Simulation summary

Formula & Symmetry & System & Theory & Remark & Result \\
\hline
Ti–Ge pair (neutral atoms, isolated) & - & lowest electronic state found, relative to the separated-atom limit & scalar-relativistic r²SCAN & not checked against measurements & interaction energy (0.6 Å apart) 658.6 eV; interaction energy (0.7 Å apart) 391.5 eV; interaction energy (0.8 Å apart) 247.1 eV \\
a-InGaZnO4 (cooling rate 3 K/ps) & - & O atom (bonded to 2 In and 1 Ga; 3.04 Å from the defect) at an O vacancy (charge 0; the missing O was bonded to 3 In and 1 Zn; nearest metals Zn at 1.7 Å, In at 1.8 Å, In at 2.6 Å, In at 3.1 Å and In at 3.3 Å) & r2SCAN & not checked against measurements; a learned potential made the glass; with the core hole its sign may differ & initial-state O 1s binding-energy shift (relative to its element's mean in the defect-free film) -0.10 eV; initial-state O 1s binding-energy shift (relative to the same atom without the defect) 0.06 eV \\
first transition state in the aqueous oxidation of the Ga-As bond of Ga(OH)2(H2O)-AsH2 (a cluster model of GaAs) by H2O2 with H3O⁺ & - & 3 further explicit waters, etchant at 1 mol/L, its parts already together, multistep oxidation; at this point: As-O forms, O-O breaks and H transfer & ωB97M-V/SMD//B3LYP-D4 & probably too high, as this functional overestimates saddles with a long O-O bond & Ga-As Wiberg bond order (bond to the leaving group) 0.91; intrinsic atomic orbital charge on the central Ga 1.15 e; intrinsic atomic orbital charge on the leaving As 0.10 e \\
amorphous Al2O3 with 7.2 OH per nm² & - & reaction B2H6 → B2H6* (in which its B-H bond parts), 1.11 nm² cell & r²SCAN+rVV10 & one patch of a glass that a learned potential made; other bonds change too; the slab has a lower form & length of the new B-O bond in the product 1.48 Å \\
gas-phase reaction AsH2(NMe2) → AsH + HNMe2 & - & - & PBE0-D3(BJ) & not checked against measurements; the products need a change of spin & activation enthalpy at 298 K (one step) 167.2 kJ/mol; activation entropy at 298 K and 1 bar (one step) -3 J/(mol K) \\
a 6-atom Cu cluster on Co(0001) & - & unreacted with the surface & RPBE & the same calculation in r2SCAN+rVV10 missed its lab check & energy of the heaped or upright form less the flat-lying form 0.46 eV \\
gas-phase reaction ZnHF → ZnH + F & - & - & a collision-limit estimate on ωB97M-V//PBE0-D3(BJ) & not checked against measurements & log10 of an upper bound on the high-pressure rate constant in s⁻¹ (200 °C) -42.3; log10 of an upper bound on the high-pressure rate constant in s⁻¹ (300 °C) -32.0; log10 of an upper bound on the high-pressure rate constant in s⁻¹ (400 °C) -24.8 \\
Mn_4/α-cristobalite SiO2(101) with 4.9 single Si–OH groups per nm² & - & most stable isomer not lying flat on the surface & r²SCAN+rVV10 & its magnetic state differs between methods & shortest Mn-Mn distance within the cluster 2.69 Å; shortest distance to a surface O atom 2.28 Å; net Bader charge on the cluster 0.25 e; net Hirshfeld spin moment on the cluster 19.7 μB; adhesion energy against the free cluster frozen in this shape (positive if bound) 0.96 eV \\
2×1-reconstructed Si(100) with both atoms of each dimer terminated by one H apiece & - & tricarbonyl(trimethylenemethane)ruthenium adsorbed, simulation cell cross-section 1.18 nm² & r²SCAN+rVV10 & - & change in the cell's dipole moment on adsorption (positive if its positive end points outward) 0.28 e Å; zero-point correction to the adsorption energy 0.01 eV; harmonic entropy of adsorption (250 °C, 1 bar) -172 J/(mol K) \\
cubic Y2O3 & Ia-3 & Sn on Y's site, charge -1, on the Y site with 6 O at 2.28 Å & r2SCAN & such values missed their lab check, which had only other elements & initial-state Y 3d binding-energy shift from the perfect crystal (mean over 3 atoms 3.5 Å from the defect's centre) -0.28 eV; initial-state Y 3d binding-energy shift from the perfect crystal (mean over 3 atoms 3.6 Å from the defect's centre) -0.42 eV; initial-state Y 3d binding-energy shift from the perfect crystal (mean over 3 atoms 3.9 Å from the defect's centre) -0.31 eV \\
tetragonal MoSi2 & I4/mmm & Ru(Mo) & LAK + defect scattering theory & not checked against measurements; only the initial slope, as a whole at.% may add far less; may not be converged with the cell's size & residual resistivity in the dilute limit (averaged over directions) 141 μΩ cm per at.% \\
interstitial H in amorphous In-Ga-Zn oxide (In:Ga:Zn = 2:3:1) & - & 174-atom sample no. 2 & HSE06 & a learned potential made the glass; not checked against measurements; the RPA puts such levels lower in energy & transition level below conduction band (+1/-1, between each charge's most stable site, counting only the hydride at -1) -0.87 eV; transition level below conduction band (+1/-1, between each charge's most stable site) -0.64 eV \\